DFT results

## Ba3 H1 Nb8 O13 (Cmmm), double counting: following, kelvin: 600
r2SCAN+DMFT at 600 K results
magnetic ions' share of the states at the poorer edge of the gap by DMFT, taken as 0 if there is no gap or a wide band sets it: 0.00 %

## Co7 Ge4 (P63/mmc), double counting: fixed, kelvin: 600
r2SCAN+DMFT at 600 K with a fixed double counting results
magnetic ions' share of the states at the poorer edge of the gap by DMFT, taken as 0 if there is no gap or a wide band sets it: 0.00 %

## Al9 Mn3 Sc2 (Cmcm), double counting: fixed, kelvin: 600
r2SCAN+DMFT at 600 K with a fixed double counting results
magnetic ions' share of the states at the poorer edge of the gap by DMFT, taken as 0 if there is no gap or a wide band sets it: 0.00 %

## Fe1 Mn1 Si1 (P-62m), double counting: fixed, kelvin: 600
r2SCAN+DMFT at 600 K with a fixed double counting results
magnetic ions' share of the states at the poorer edge of the gap by DMFT, taken as 0 if there is no gap or a wide band sets it: 0.00 %

## As2 B1 Fe3 Mn1 (P42/m), double counting: fixed, kelvin: 600
r2SCAN+DMFT at 600 K with a fixed double counting results
magnetic ions' share of the states at the poorer edge of the gap by DMFT, taken as 0 if there is no gap or a wide band sets it: 0.00 %

## Al2 Fe2 Ir1 (I4/mmm), double counting: fixed, kelvin: 600
r2SCAN+DMFT at 600 K with a fixed double counting results
magnetic ions' share of the states at the poorer edge of the gap by DMFT, taken as 0 if there is no gap or a wide band sets it: 0.00 %

## NaCl-type MnN, double counting: following, kelvin: 600
r2SCAN+DMFT at 600 K results
magnetic ions' share of the states at the poorer edge of the gap by DMFT, taken as 0 if there is no gap or a wide band sets it: 0.00 %

## Mn3Fe2Ge2Si (Cmcm), double counting: fixed, kelvin: 600
r2SCAN+DMFT at 600 K with a fixed double counting results
magnetic ions' share of the states at the poorer edge of the gap by DMFT, taken as 0 if there is no gap or a wide band sets it: 0.00 %